DFT results

1. amorphous InGaZnO_x (In/Ga/Zn molar ratio 1/3/6), O atom (bonded to 1 Ga and 2 Zn at 1.80 to 1.92 Å), sample 6, generated by quenching, no defect introduced: r2SCAN with semicore states (remark: such values missed their lab check; a learned potential made the glass) ¹⁷O C_Q 5.16 MHz
2. hydroxylated monoclinic HfO$_{2}$($\bar{1}$11) surface bearing 2.3 terminal OH and 2.3 bridging OH per nm², reaction OH* + N2H4 → NHNH2* + H2O (surface group's replacement), in-plane supercell area of 1.31 nm²: transition-state theory on rev-vdW-DF2//r2SCAN+rVV10 (remark: not checked against measurements; the barrier may be largely the molecule's release from another site; the products lie above the transition state) base-10 log of the elementary-step rate constant, in s⁻¹, from the adsorbed initial state at 100 °C 1.8, base-10 log of the elementary-step rate constant, in s⁻¹, from the adsorbed initial state at 200 °C 4.1, base-10 log of the elementary-step rate constant, in s⁻¹, from the adsorbed initial state at 300 °C 5.5, base-10 log of the elementary-step rate constant, in s⁻¹, from the adsorbed initial state at 400 °C 6.5
3. gas-phase EI fragmentation MoCl$_{5}$(NiPr$_{2}$) + e⁻ → [MoCl$_{4}$(NiPr$_{2}$)]⁺ + Cl + 2e⁻: PBE0-D3(BJ)//ωB97X-D3(BJ) (remark: not checked against measurements) thermodynamic threshold (T = 0 K) 9.06 eV
4. clean Ir(111), ordered monolayer of the carboxylic acid C11H5F17O2 (R-COOH → RCOO* + ½ H2, R = 1H,1H,2H,2H-perfluorodecyl), 2.62 molecules/nm², 1 per cell: BEEF-vdW on rev-vdW-DF2 geometries (remark: not checked against measurements) bare-substrate work function 5.72 eV
5. product complex of the gas-phase silylation MoHCp(CO)3 + SiH4 → MoH(SiH3)(CO)3 + CpH, spin multiplicity 1: PBE0-D3(BJ)//ωB97X-D3(BJ) (remark: not checked against measurements) relative enthalpy at 298 K (vs. separated reactants) 53.5 kJ mol⁻¹
6. bilayer of GaSe-type In2SSe (S-In-In-Se from the bottom) in AbbA CaaC stacking, stacking sequence read from the bottom up, capital letters denote anions: rev-vdW-DF2 with spin-orbit coupling (remark: not checked against measurements) VBM relative to the vacuum level above (at 0.19 of the way from Γ to K) -5.845 eV, share of the VBM partial charge density in layer 1 from the bottom 60 %, share of the VBM partial charge density in layer 2 from the bottom 40 %, Γ-point CB edge position vs. top vacuum level -4.785 eV, layer-projected weight of the conduction band minimum (CBM) on layer 1 from the bottom 38 %, layer-projected weight of the conduction band minimum (CBM) on layer 2 from the bottom 62 %
7. amorphous In-Ga oxide (In:Ga = 1:2), Ga atom (bonded to 5 O; to 4 O without the defect; 2.51 Å from the defect) at interstitial H (charge -1; as a hydroxyl; nearest metals Ga at 2.3 Å, Ga at 2.5 Å, In at 2.5 Å, Ga at 2.9 Å and In at 3.0 Å): r²SCAN (remark: not checked against measurements; a learned potential made the glass; metals trap two of the electrons, and in HSE06 such forms are almost never as stable as charge +1; includes a lasting rearrangement of the glass; without the cell's charged background, about 0.2 eV higher per unit of positive charge; with the core hole its sign may differ) initial-state contribution to the Ga 1s binding energy shift from the average over Ga atoms in the defect-free film -0.07 eV, initial-state Ga 1s core-level binding energy shift relative to the same atom in the defect-free structure 0.19 eV
8. Hf (space group P63/mmc), interstitial Li: RPBE on r2SCAN geometries (remark: not checked against measurements) solution energy of Li relative to bulk Li 2.83 eV
9. Pd adatom on bare RuAl(110): rev-vdW-DF2 d$_{min}$(adatom–Al) at the lowest-energy adsorption site 2.43 Å, elevation above the unadsorbed surface's outermost atom at the energetically lowest site 1.81 Å, Bader charge at the lowest-energy site -0.77 e, absolute Hirshfeld spin moment of the adatom at its most stable site 0.00 μ_B
10. a-InGaO (In:Ga = 1:5), O atom (of a hydroxyl; neighbours Ga at 1.95 Å (which has 4 O), Ga at 2.24 Å (5 O), In at 2.24 Å (6 O); H at 0.995 Å; 0.99 Å from the defect) at interstitial H (charge +1; as a hydroxyl; nearest metals Ga at 2.4 Å, Ga at 2.5 Å, Ga at 2.6 Å, In at 2.8 Å and Ga at 2.8 Å), spectrum broadened by 1 eV, photon energies calibrated using the experimental ZnO peak: r2SCAN with a full core hole (remark: not checked against measurements; a learned potential made the glass) O K-edge XANES peak height (absolute cross section, peak 1 of 3) 1.00 Mb, oxygen K-edge photoabsorption cross section at peak 2 of 3 0.83 Mb, oxygen K-edge X-ray absorption cross section at peak 3 of 3 1.18 Mb
11. parallel bilayer of Bi2SeTe2 midway between AbCaB CaBcA and AbCaB AbCaB stacking, stacking sequence read from the bottom up, capital letters denote anions: r2SCAN+rVV10 (remark: not checked against measurements) energy relative to AbCaB CaBcA stacking 32.38 meV per unit cell, vdW gap d$_{vdW}$ (atomic plane to atomic plane) 3.344 Å
12. monoclinic ZrO2 (space group P21/c), Nb on Zr's site next to Si on Zr's site, charge 0, spin 1/2, about C1 symmetry, nucleus: Zr with 7 O at 2.03 to 2.31 Å, 3.94 Å from the atom with the most spin: r2SCAN on HSE06 geometries spin-up minus spin-down electron count in the atom's Voronoi cell 0.006 electrons
13. third transition state in the aqueous cleavage of the Hf-O bond of HfF3-OSi(OH)3 (a cluster model of a silicate of Hf) by HCl, 3 further explicit waters, etchant at 1 mol/L, its parts already together, a path on which the metal first binds the new group; at this point: Hf-O breaks: B3LYP-D4/C-PCM internuclear distance of the scissile Hf–O bond to the leaving group 2.892 Å, imaginary frequency magnitude 90 cm-1
14. the reaction SiH3CH3* → CH3* + SiH3* on Si-terminated IrSi(011) (axes b < a < c) precovered with 5.1 F per nm², 1.57 nm² cell: harmonic transition-state theory on optB88-vdW//rev-vdW-DF2 (remark: the same calculation in rev-vdW-DF2 missed its lab check on clean surfaces' barriers; the barrier may be too high, as the path starts above the reactants' lowest state; the surface itself rearranges; the layer rearranges into a higher form than its reference, and a lower one may exist) log₁₀(k_−1/s⁻¹), reverse step, per site with θ = 1 for each reacting adsorbate, T = 300 °C -16.5, base-10 logarithm of the reaction probability per incident gas molecule at 300 °C, if not blocked by the layer -22.7
15. wurtzite GaN (space group P63mc), As on N's site next to Mn on Ga's site, charge 0, spin 2, about C3v symmetry, nucleus: Ga with 4 N at 1.94 to 2.01 Å, 4.55 Å from the atom with the most spin: r2SCAN on HSE06 geometries (remark: the isotropic part lacks core polarization; in a test radical the isotropic part was over 25% off the all-electron value) ⁶⁹Ga isotropic hyperfine coupling 5.37 MHz, dipolar hyperfine coupling T(⁶⁹Ga) (A∥ = A$_{iso}$ + 2T) 0.33 MHz
16. a-InGaO (In:Ga = 1:1), Ga atom (bonded to 4 O; 3.53 Å from the defect) at an O vacancy holding one H (charge +1; as H on metal; the missing O was bonded to 1 In and 2 Ga; nearest metals Ga at 1.9 Å, In at 2.2 Å, Ga at 2.4 Å, Ga at 2.9 Å and Ga at 3.5 Å): HSE06 on r2SCAN geometries (remark: such values missed their lab check; a learned potential made the glass) ⁷¹Ga quadrupolar coupling constant C_Q 15.4 MHz